Computed values

Within r2SCAN+rVV10, the band of the umbrella of CH3 bonded to C (2 modes per cell) at the reacting site after the step O-HfCl3* + iPrOH → O-HfCl2(OiPr)* + HCl (earlier: HfCl4 binds at O-H and loses Cl as HCl) on (101)-oriented alpha-cristobalite SiO2 with 4.9 Q3 Si-OH surface sites per nm² (1.6 nm² cell) (remark: such values missed their lab check in r2SCAN+rVV10; the product may have lower forms) is found to have a lowest harmonic frequency in the band of 1380 cm^-1 and a harmonic wavenumber of the highest mode in the band of 1396 cm^-1.